{"formula": "clean AlN(10-10) with adsorbed CHF3", "case": "adsorbed without dissociation, 1.08/nm²", "xc": "RPBE-D3//r²SCAN+rVV10", "remark": "not checked against measurements", "ΔE_ads (negative means binding) [eV]": -0.49}
{"formula": "RuCl2(CO)3 adsorbed on Ru/Si-terminated CsCl-type RuSi(110) precovered with 6.2 CH3 per nm²", "case": "cell cross-section 0.97 nm^2", "xc": "r²SCAN+rVV10//rev-vdW-DF2", "remark": "the same calculation in rev-vdW-DF2 missed its lab check on clean surfaces; the surface itself rearranges; the layer rearranges into a higher form than its reference, and a lower one may exist; an adsorbed state may be short-lived", "binding energy to the surface (negative if bound) [eV]": -1.78, "coverage-induced change in adsorption energy from the clean surface (positive if weaker) [eV]": 1.59}
{"formula": "HCOOH adsorbed on bare GaN(10-10)", "case": "coverage 1.01 per nm², intact", "xc": "HSE06-D3//r²SCAN+rVV10", "remark": "not checked against measurements; at best metastable, as a reacted form is lower in r2SCAN+rVV10", "ΔE_ads (negative means binding) [eV]": -1.87}
{"formula": "SiH2I2 adsorbed on Ni-terminated δ-Ni2Si(100) (axes b < a < c) precovered with 5.7 Cl per nm²", "case": "1.05 nm² cell", "xc": "RPBE//rev-vdW-DF2", "remark": "the same calculation in rev-vdW-DF2 missed its lab check on clean surfaces; an adsorbed state may be short-lived; it may split as it lands", "binding energy to the surface (negative if bound) [eV]": 0.00}
{"formula": "Mo(CO)6 on an initially clean (100) surface of Si0.5Ge0.5 with tilted (buckled) dimers in a p(2×2) arrangement", "case": "adsorbed without dissociation, 0.82/nm²", "xc": "r²SCAN+rVV10", "remark": "this method missed its lab check; one random arrangement of the alloy; at best metastable, as a reacted form is lower in r2SCAN+rVV10", "ΔE_ads (negative means binding) [eV]": -0.51}
{"formula": "adsorbed ZrBr4 on the Al-terminated ZrAl3(110) slab in the D0₂₃ structure", "xc": "RPBE//rev-vdW-DF2", "remark": "the same calculation in rev-vdW-DF2 missed its lab check", "binding energy to the surface (negative if bound) [eV]": -1.15, "formation energy relative to Zr(s), HBr(g) and H2(g) [eV]": -6.68}
{"formula": "NO adsorbed on Mo(110) with a precoverage of 2.7 CH2CHCH2 nm⁻²", "case": "cell cross-section 1.12 nm^2", "xc": "r²SCAN+rVV10//rev-vdW-DF2", "remark": "the same calculation in rev-vdW-DF2 missed its lab check on clean surfaces", "binding energy to the surface (negative if bound) [eV]": -3.97, "coverage-induced change in adsorption energy from the clean surface (positive if weaker) [eV]": -0.01}
{"formula": "adsorbed SiH3N(CH3)2 on tetragonal WSi2(112) (Si termination, Si precoverage 14.5 nm⁻²)", "case": "cell cross-section 1.24 nm^2", "xc": "r²SCAN+rVV10//rev-vdW-DF2", "remark": "the same calculation in rev-vdW-DF2 missed its lab check on clean surfaces; the search may have missed a lower arrangement of the layer", "binding energy to the surface (negative if bound) [eV]": -1.27, "coverage-induced change in adsorption energy from the clean surface (positive if weaker) [eV]": 0.16}
{"formula": "O2 on the Rh(211) surface at a hexafluoroacetylacetonate precoverage of 1.7 nm⁻²", "case": "1.78 nm² cell, hfac: hexafluoroacetylacetonate", "xc": "rev-vdW-DF2", "remark": "this method missed its lab check on clean surfaces; the layer has a lower arrangement that the search missed; the search may have missed a lower arrangement of the layer", "binding energy to the surface (negative if bound) [eV]": -2.03}
{"formula": "MgCp2 adsorbed on Si(111), with one Cl on each top Si atom", "case": "adsorbed without dissociation, 0.87/nm²", "xc": "RPBE-D3//r²SCAN+rVV10", "remark": "not checked against measurements", "ΔE_ads (negative means binding) [eV]": -0.39}
{"formula": "Ti(OiPr)4 adsorbed on fluorinated bixbyite Y2O3(111), with 3.1 bridging F per nm²", "case": "adsorbed without dissociation, 0.52/nm²", "xc": "r²SCAN+rVV10", "remark": "not checked against measurements", "ΔE_ads (negative means binding) [eV]": -3.30}
{"formula": "HCOOH on clean Pd(111)", "case": "adsorbed without dissociation, 0.95/nm²", "xc": "rev-vdW-DF2", "remark": "the same calculation in r2SCAN+rVV10 missed its lab check", "ΔE_ads (negative means binding) [eV]": -0.63}
{"formula": "Cl adatom on Br-precovered, Si-terminated NbSi2(10-12) (6.5 Br/nm²)", "case": "cell cross-section 1.53 nm^2", "xc": "optB88-vdW//rev-vdW-DF2", "remark": "the same calculation in rev-vdW-DF2 missed its lab check on clean surfaces; the surface itself rearranges", "binding energy to the surface (negative if bound) [eV]": -3.01, "coverage-induced change in adsorption energy from the clean surface (positive if weaker) [eV]": 0.66}
{"formula": "HBr at the β-Si3N4(0001) surface with Cl and NH densities of 6.0 and 6.0 per nm²", "case": "adsorbed without dissociation, 0.67/nm²", "xc": "HSE06-D3//r²SCAN+rVV10", "remark": "not checked against measurements", "ΔE_ads (negative means binding) [eV]": -0.20}
{"formula": "CO on anatase TiO2(001) after fluorination, bearing 4.7 terminal F per square nanometre", "case": "adsorbed without dissociation, 0.78/nm²", "xc": "HSE06-D3//r²SCAN+rVV10", "remark": "not checked against measurements; the real surface's reconstruction is left out", "ΔE_ads (negative means binding) [eV]": -0.12}
{"formula": "additional CO adsorbed on Ni/Si-terminated NiSi(111) precovered with 8.6 CO per square nanometre", "case": "cell cross-section 1.16 nm^2", "xc": "optB88-vdW//rev-vdW-DF2", "remark": "the same calculation in rev-vdW-DF2 missed its lab check on clean surfaces; the layer rearranges into a higher form than its reference, and a lower one may exist", "binding energy to the surface (negative if bound) [eV]": -0.43, "coverage-induced change in adsorption energy from the clean surface (positive if weaker) [eV]": 0.55}
{"formula": "AlH(CH3)2* on Al/Rh-terminated RhAl(110) precovered with 3.0 PF3/nm²", "case": "cell cross-section 1.01 nm^2", "xc": "RPBE//rev-vdW-DF2", "remark": "the same calculation in rev-vdW-DF2 missed its lab check on clean surfaces", "binding energy to the surface (negative if bound) [eV]": -1.08}
{"formula": "clean InAs(110) with adsorbed WF6", "case": "adsorbed without dissociation, 0.64/nm²", "xc": "rev-vdW-DF2//r²SCAN+rVV10", "remark": "the same calculation in r2SCAN+rVV10 missed its lab check", "ΔE_ads (negative means binding) [eV]": -0.40}
{"formula": "(CH3)3CNH2 adsorbed on Ru(0001) precovered with 2.9 PF3 per nm²", "case": "1.02 nm² cell", "xc": "r²SCAN+rVV10//rev-vdW-DF2", "remark": "the same calculation in rev-vdW-DF2 missed its lab check on clean surfaces", "binding energy to the surface (negative if bound) [eV]": -1.85, "coverage-induced change in adsorption energy from the clean surface (positive if weaker) [eV]": -0.20}
{"formula": "GaMe3 adsorbed on graphite(0001)", "case": "adsorbed without dissociation, 0.77/nm²", "xc": "r²SCAN+rVV10", "remark": "not checked against measurements", "ΔE_ads (negative means binding) [eV]": -0.56}
{"formula": "Si2H6(ads) on TaSi2(10-12) (Si-term., 7.9 CH3O/nm² preadsorbed)", "case": "cell cross-section 1.53 nm^2", "xc": "rev-vdW-DF2", "remark": "this method missed its lab check on clean surfaces; the surface itself rearranges; the layer rearranges into a lower form than its reference; an adsorbed state may be short-lived; it may split as it lands; the layer has a lower arrangement that the search missed; the search may have missed a lower arrangement of the layer; may include a further rebuilding of the surface", "binding energy to the surface (negative if bound) [eV]": -0.30}
{"formula": "CH2CCH2 adsorbed on Ni-precovered (15.6 nm⁻²) Si-terminated NiSi2(111)", "case": "cell cross-section 1.15 nm^2", "xc": "optB88-vdW//rev-vdW-DF2", "remark": "the same calculation in rev-vdW-DF2 missed its lab check on clean surfaces", "binding energy to the surface (negative if bound) [eV]": -1.39, "coverage-induced change in adsorption energy from the clean surface (positive if weaker) [eV]": 0.60}
{"formula": "ZrCl4 adsorbate on As–S-paired GaAs(100)-(2×2)", "case": "adsorbed without dissociation, 0.78/nm²", "xc": "RPBE-D3//r²SCAN+rVV10", "remark": "not checked against measurements", "ΔE_ads (negative means binding) [eV]": -0.87}
{"formula": "CoCp(CO)2 adsorbed on hydroxylated wurtzite ZnO(10-10), with 3.0 terminal OH, 3.0 bridging OH and 3.0 H2O per nm²", "case": "adsorbed without dissociation, 0.75/nm²", "xc": "HSE06-D3//r²SCAN+rVV10", "remark": "not checked against measurements", "ΔE_ads (negative means binding) [eV]": -0.62}